At the LDA level, Mo3S8V (P-6m2, No. 187) shows a magnetic moment per atom of 0.00 μB/atom.

At the PBE level, Be15Cr6Cu8 (Fm-3m) shows a magnetic moment per atom of 0.00 μB/atom.

At the PBE level, Ag2Cu19Ni7 (P4/mmm, No. 123) shows a magnetic moment per atom of 0.00 μB/atom.

At the WC level, AgAuTi6 (I4/mmm, No. 139) (remark: doubtful) shows a magnetic moment per atom of 0.08 μB/atom.

According to PBE+U, F10InKV2 (Pmma, No. 51) has a magnetic moment per atom of 0.00 μB/atom.

At the r2SCAN level, Co3La2 (Cmce, No. 64) (+3% uniaxial strain parallel to [100]) shows a magnetic moment per atom of 0.64 μB/atom.

At the PBE level, AlMnNiTa (F-43m, No. 216) (at the lattice parameters of TaMnIrAl) shows a magnetic moment per atom of 0.00 μB/atom.

According to r2SCAN, CdCuO2 (R3m, No. 160) has a magnetic moment per atom of 0.25 μB/atom.

At the PBEsol level, a sheet of CuF2 shows a magnetic moment per atom of 0.00 μB/atom.

At the r2SCAN level, AgCo (P-6m2, No. 187) (remark: doubtful) shows a magnetic moment per atom of 0.90 μB/atom.

At the PW91 level, antiperovskite CGaMn3 (AFM, alternating (111) planes) shows a magnetic moment per atom of 0.00 μB/atom. Experiment gives CGaMn3 (cubic perovskite, Pm-3m) a saturation moment per atom of 0.852 μB (ferromagnetic cubic phase).

According to PBEsol, AgF4Fe (Cmmm, No. 65) (-1.5% uniaxial strain parallel to [100]) has a magnetic moment per atom of 0.00 μB/atom.

At the PBE level, Bi2FeO6Ru (R3, No. 146) shows a magnetic moment per atom of 0.38 μB/atom.

According to PW91, FeMnPd2 (Pmmm, No. 47) (at the lattice parameters of MnFeNi2) has a magnetic moment per atom of 1.77 μB/atom.

According to PBEsol, CoMn2Ni5 (Pmmm, No. 47) has a magnetic moment per atom of 1.13 μB/atom.

At the LDA level, Co3GeNiSi (P3m1, No. 156) shows a magnetic moment per atom of 0.07 μB/atom.

According to rev-vdW-DF2, brucite-type CoH2O2 (-1.6% (0001) biaxial strain) has a magnetic moment per atom of 0.60 μB/atom.

At the LDA level, InVTe4 (P21/m) (spins ferromagnetic) shows a magnetic moment per atom of 0.22 μB/atom.

At the PBE+U level, Ba3CrO6Pd (C2/c, No. 15) shows a magnetic moment per atom of 0.00 μB/atom.

According to PBE, NbO8Ta2Ti (Pmmm, No. 47) has a magnetic moment per atom of 0.06 μB/atom.

According to PBEsol, Fe2Ni2Ru (R-3m, No. 166) has a magnetic moment per atom of 1.05 μB/atom.

According to PBE, ScCoAl (Amm2) has a magnetic moment per atom of 0.05 μB/atom.

According to vdW-DF-C09, Co4Fe5Pd (P4/mmm, No. 123) (+2% (001) biaxial strain) has a magnetic moment per atom of 2.14 μB/atom.

At the PBEsol level, GaMn2Si (Pmn2_1, No. 31) (moments aligned ferromagnetically) shows a magnetic moment per atom of 1.16 μB/atom.